{"formula": "Si(001)-(2×1) with no spectator adsorbates around the reaction site", "case": "reaction BCl* → B* + Cl* (decomposition of an adsorbed fragment; the group's Cl moves to a surface Si atom that is two bonds from its site) bridging the two atoms of one dimer (Si and Si), cell cross-section 2.36 nm² parallel to the surface", "xc": "transition-state theory on r2SCAN+rVV10", "remark": "this method missed its lab check on barriers", "log10 of the rate constant of crossing the barrier in s⁻¹ (400 °C)": 3.6, "log10 of the rate constant of crossing the barrier in s⁻¹ (600 °C)": 5.6, "log10 of the rate constant of crossing the barrier in s⁻¹ (800 °C)": 6.8, "log10 of the rate constant of crossing the barrier in s⁻¹ (1000 °C)": 7.7}
{"formula": "amorphous HfO2 (6.7 F nm⁻²)", "case": "ligand transfer F* + TiCl4 → Cl* + TiFCl3, which hands Cl to a top Hf atom (originally bonded to 5 F and 1 O), simulation cell with a 1.19 nm² cross-section parallel to the surface", "xc": "transition-state theory on HSE06-D3(BJ)//r2SCAN+rVV10", "remark": "r2SCAN+rVV10 missed its lab check on barriers; a higher saddle may lie on the way; a lower path may exist; a more strongly bound state lies off this path; much of the barrier may be the way back from a partly reacted state; one patch of a glass that a learned potential made; the barrier may be largely the molecule's release from another site; the products lie above the transition state; the surface is metastable, as it has a lower form", "log10 of the rate constant of crossing the barrier in s⁻¹ (from the adsorbed state, 150 °C)": 2.5, "log10 of the rate constant of crossing the barrier in s⁻¹ (from the adsorbed state, 250 °C)": 4.6, "log10 of the rate constant of crossing the barrier in s⁻¹ (from the adsorbed state, 350 °C)": 6.0}
{"formula": "clean (001) surface of silicon with 2×1 periodicity", "case": "reaction C2H2(g) → C2H2* (addition to dangling bonds; one C atom bonds to each site) at neighbouring atoms of two dimers in one row (bare Ge and bare Ge), cell cross-section 2.36 nm² parallel to the surface", "xc": "transition-state theory on r2SCAN+rVV10", "remark": "this method missed its lab check on barriers; a state with two lone dangling bonds may have a lower, spin-polarized form", "log10 of the rate constant of crossing the barrier in s⁻¹ (from the adsorbed state, 800 °C)": 11.0, "log10 of the rate constant of crossing the barrier in s⁻¹ (from the adsorbed state, 1000 °C)": 11.1}
{"formula": "Ge(001)-(2×1) with no spectator adsorbates around the reaction site", "case": "reaction Cl* + H* → HCl(g) (recombinative desorption) at the two atoms of one dimer (Ge-Cl and Ge-H), cell cross-section 2.56 nm² parallel to the surface", "xc": "transition-state theory on HSE06-D3(BJ)//r2SCAN+rVV10", "remark": "r2SCAN+rVV10 missed its lab check on barriers; the products lie above the transition state", "log10 of the rate constant of crossing the barrier in s⁻¹ (300 °C)": -0.8, "log10 of the rate constant of crossing the barrier in s⁻¹ (400 °C)": 1.3, "log10 of the rate constant of crossing the barrier in s⁻¹ (500 °C)": 2.8}
{"formula": "H-covered Si(001)-2×1, with one P atom just under the site", "case": "reaction H* + H* → H2(g) (recombinative desorption) at the two atoms of one dimer (Si-H and Si-H), 2.36 nm² cell", "xc": "transition-state theory on HSE06-D3(BJ)//r2SCAN+rVV10", "remark": "r2SCAN+rVV10 missed its lab check on barriers; its electronic state is in doubt", "log10 of the rate constant of crossing the barrier in s⁻¹ (400 °C)": -2.9, "log10 of the rate constant of crossing the barrier in s⁻¹ (600 °C)": 1.0, "log10 of the rate constant of crossing the barrier in s⁻¹ (800 °C)": 3.5, "log10 of the rate constant of crossing the barrier in s⁻¹ (1000 °C)": 5.2}
{"formula": "OH-terminated amorphous SiO2 (4.1 OH/nm²)", "case": "reaction O-H* + (O)2ZrCl2* → (O)3ZrCl* + HCl (later ligand exchange; following O-H* + ZrCl4 → O-ZrCl3* + HCl and then O-H* + O-ZrCl3* → (O)2ZrCl2* + HCl; the grafted Zr is bonded to two O and one OH of the surface), cell cross-section 1.45 nm² parallel to the surface", "xc": "transition-state theory on r2SCAN+rVV10", "remark": "this method missed its lab check on barriers; one patch of a glass that a learned potential made; the products lie above the transition state", "log10 of the rate constant of crossing the barrier in s⁻¹ (100 °C)": 1.4, "log10 of the rate constant of crossing the barrier in s⁻¹ (200 °C)": 4.0, "log10 of the rate constant of crossing the barrier in s⁻¹ (300 °C)": 5.6, "log10 of the rate constant of crossing the barrier in s⁻¹ (400 °C)": 6.8}
{"formula": "β-Si3N4 (0001) surface with NH2 and NH densities of 6.0 and 6.0 nm⁻², respectively", "case": "reaction N-InMe2* + NH3 → N-InMe(NH2)* + CH4 (co-reactant's ligand exchange; following N-H* + InMe3 → N-InMe2* + CH4; the grafted In is bonded to one N and two NH2 of the surface), cell cross-section 1.50 nm² parallel to the surface", "xc": "transition-state theory on r2SCAN+rVV10", "remark": "this method missed its lab check on barriers", "log10 of the rate constant of crossing the barrier in s⁻¹ (from the adsorbed state, 300 °C)": 2.2, "log10 of the rate constant of crossing the barrier in s⁻¹ (from the adsorbed state, 400 °C)": 3.7}
{"formula": "fluorinated rutile TiO2(110) (5.2 terminal F/nm², 5.2 bridging F/nm²)", "case": "etch step *TiF2 + *O + HF(g) + HF(g) → *TiF2-F + *O-H + HF(g) (HF splitting its H-F bond over TiF2 and O, with a second HF as the proton's relay), initial bond lengths of one Ti at the site: Ti–O 1.86, 1.90, 1.90, 2.02 Å and Ti–F 1.97, 1.97 Å, 1.15 nm² cell", "xc": "transition-state theory on ωB97M-V//r2SCAN+rVV10", "remark": "not checked against measurements; sensitive to the slab's thickness; the surface is metastable, as it has a lower form", "log10 of the rate constant of crossing the barrier in s⁻¹ (from the adsorbed state, 25 °C)": -9.8, "log10 of the rate constant of crossing the barrier in s⁻¹ (from the adsorbed state, 250 °C)": -1.2, "log10 of the rate constant of crossing the barrier in s⁻¹ (from the adsorbed state, 600 °C)": 3.2}
{"formula": "clean Si(001)-2×1 with a single Sn atom at the nearest non-bonded equivalent surface site", "case": "reaction SiH2Cl2(g) → SiHCl2* + H* (dissociative adsorption) at the two atoms of one dimer (bare Si and bare Si), cell cross-section 2.36 nm² parallel to the surface", "xc": "transition-state theory on r2SCAN+rVV10", "remark": "this method missed its lab check on barriers", "log10 of the rate constant of crossing the barrier in s⁻¹ (from the adsorbed state, 800 °C)": 10.6, "log10 of the rate constant of crossing the barrier in s⁻¹ (from the adsorbed state, 1000 °C)": 10.8}
{"formula": "clean InN (11-20) facet", "case": "reaction Be (adatom) + In (top layer) → Be (top layer) + In (adatom) (an adatom's exchange into the top layer), cell cross-section 1.40 nm² parallel to the surface", "xc": "transition-state theory on rev-vdW-DF2//r2SCAN+rVV10", "remark": "not checked against measurements", "log10 of the rate constant of crossing the barrier in s⁻¹ (400 °C)": 10.1, "log10 of the rate constant of crossing the barrier in s⁻¹ (550 °C)": 10.6, "log10 of the rate constant of crossing the barrier in s⁻¹ (700 °C)": 10.9}
{"formula": "OH-terminated amorphous InGaZnO4 (6.9 OH/nm²)", "case": "reaction O-SiH2I* + H2O → O-SiH2(OH)* + HI (co-reactant's ligand exchange; following O-H* + SiH2I2 → O-SiH2I* + HI; the grafted Si is bonded to one O of the surface), cell cross-section 1.16 nm² parallel to the surface", "xc": "transition-state theory on rev-vdW-DF2//r2SCAN+rVV10", "remark": "r2SCAN+rVV10 missed its lab check on barriers; a higher saddle may lie on the way; a lower path may exist; one patch of a glass that a learned potential made; the products lie above the transition state", "log10 of the rate constant of crossing the barrier in s⁻¹ (from an intermediate, 400 °C)": 7.0}
{"formula": "hydroxylated monoclinic ZrO2(-111) surface with a bridging OH density of 4.5 nm⁻²", "case": "reaction O-H* + O-Zr(NMe2)3* → (O)2Zr(NMe2)2* + HNMe2 (later ligand exchange; following O-H* + Zr(NMe2)4 → O-Zr(NMe2)3* + HNMe2; the grafted Zr is bonded to two O of the surface), cell cross-section 1.33 nm² parallel to the surface", "xc": "transition-state theory on HSE06-D3(BJ)//r2SCAN+rVV10", "remark": "r2SCAN+rVV10 missed its lab check on barriers; the products lie above the transition state", "log10 of the rate constant of crossing the barrier in s⁻¹ (100 °C)": -2.2, "log10 of the rate constant of crossing the barrier in s⁻¹ (200 °C)": 1.1, "log10 of the rate constant of crossing the barrier in s⁻¹ (300 °C)": 3.2, "log10 of the rate constant of crossing the barrier in s⁻¹ (400 °C)": 4.7}
{"formula": "Cu(100) with 1.0×10¹⁴ Cl/cm² on its terrace", "case": "etch step *CuCl + *Cl → CuCl2(g) (the Cu is an adatom, and takes Cl from the terrace), simulation cell with a 1.01 nm² cross-section parallel to the surface", "xc": "transition-state theory on RPBE//r2SCAN+rVV10", "remark": "not checked against measurements; a higher saddle may lie on the way; the products lie above the transition state", "log10 of the rate constant of crossing the barrier in s⁻¹ (25 °C)": 10.2, "log10 of the rate constant of crossing the barrier in s⁻¹ (250 °C)": 11.3, "log10 of the rate constant of crossing the barrier in s⁻¹ (600 °C)": 11.9}